rock-salt MgO, rhodium atom occupying a magnesium lattice site (Rh_Mg), charge 0, spin 1/2, about D4h symmetry, nucleus: Mg with 6 O at 2.09 to 2.13 Å, 2.98 Å from the atom with the most spin, mean of 8 alike by DD-PBE0 on HSE06 geometries -> ²⁵Mg NQCC 1.84 MHz, Voronoi spin population of the atom -0.002 electrons
wurtzite AlN (space group P63mc), carbon atom occupying a nitrogen lattice site complexed with a magnesium atom occupying an aluminum lattice site (C_N–Mg_Al), charge 0, spin 1, about Cs symmetry, nucleus: Mg with 3 N at 1.99 Å and 1 C at 2.24 Å, part of the defect, 2.24 Å from the atom with the most spin by PBEsol on HSE06 geometries (remark: the ground state is unsure) -> ²⁵Mg NQCC 17.8 MHz, Voronoi spin population of the atom 0.061 electrons
C (space group Fd-3m), Be on C's site next to Mg on C's site, charge 0, spin 1, about C3v symmetry, nucleus: Mg with 1 Be at 1.90 Å and 6 C at 2.00 to 2.18 Å, part of the defect, 2.0 Å from the atom with the most spin by r2SCAN on HSE06 geometries -> ²⁵Mg NQCC -17.1 MHz, Voronoi spin population of the atom 0.089 electrons
monoclinic ZrO2 (space group P21/c), magnesium atom occupying a zirconium lattice site complexed with a nitrogen atom occupying an oxygen lattice site (Mg_Zr–N_O), charge +2, spin 1/2, on the O site with 3 Zr at a mean 2.09 Å, about C1 symmetry, nucleus: Mg with 4 O at 1.94 to 2.03 Å and 1 N at 2.03 Å, part of the defect, 2.03 Å from the atom with the most spin by PBEsol on HSE06 geometries -> ²⁵Mg NQCC 11.8 MHz, Voronoi spin population of the atom 0.023 electrons
m-HfO2, magnesium atom occupying a hafnium lattice site complexed with a sulfur atom occupying an oxygen lattice site (Mg_Hf–S_O), charge -1, spin 1/2, on the O site with 3 Hf at a mean 2.08 Å, about C1 symmetry, nucleus: Mg with 4 O at 1.95 to 2.21 Å and 1 S at 2.36 Å, part of the defect, 2.36 Å from the atom with the most spin by PBEsol on HSE06 geometries (remark: this charge is never the stable one) -> ²⁵Mg NQCC -7.52 MHz, Voronoi spin population of the atom 0.010 electrons